First-principles data

BaSr2O3 in P-3m1, trigonal / r2SCAN0 / calculated least direct gap 5.14 eV / density 5.47 g/cm³ / energy above competing phases 21 meV/atom
Na5AsS4Br2 in Amm2 / HSE06 / calculated least direct gap 3.26 eV